DFT results

compound	space group	system	method	remark	result
arsenopyrite-type RuSbTe	P21/c	(001) surface, 9.1 Å film	SevenNet-l3i5 (machine-learned potential)	-	surface energy 0.69 J/m2
Pb6S5Se	C2/m, no. 12	-	DFT (PBE)	-	formation energy -0.56 eV/atom
AlGaYN3	Cm, no. 8	-	DFT (PBE)	-	lattice constant a 5.858 Å; lattice constant b 10.26 Å; lattice constant c 5.228 Å; density 4.813 g/cm³; mean distance to the nearest neighbour 1.981 Å; β of the conventional cell 90.09 °
FeNi	-	(101) film, about 10 Å thick, with Mn for the outermost Fe	DFT (PBEsol)	doubtful: the result may have an error that comes from the set-up or the analysis	distance from a replaced site to the nearest atom of the rest of the film 2.482 Å